First-principles data

crystal & space group & functional & volume [Å³ per atom] \\
\hline
Ta$_{4}$Ni$_{4}$In$_{3}$Ga & P-43m, No. 215 & PBEsol & 16.8 \\
TiGe$_{6}$NbMoF$_{24}$ & P1, No. 1 & r²SCAN+U+rVV10 & 14.4 \\
Ba2C6O & P-3m1 & r2SCAN & 14.4 \\
IrNb$_{3}$Mo$_{2}$Te$_{8}$ & P1, No. 1 & r²SCAN+rVV10 & 26.3 \\